When Si3Ge (P-4m2) is calculated with PBE, the highest zone-centre vibration of the computed cell is 477.3 cm⁻¹ and the energy of mixing from Ge and Si in the Fd-3m structure is 14.00 meV/atom.